[AM05] RuCoNi2 (Cm): near-Fermi-level density of states (DOS, window half-width ≈ 0.4 eV) = 1.480 states/eV per atom, electron spin polarization in an energy window around E_F = -23.83 %, largest atomic spin magnetic moment = 1.356 Bohr magnetons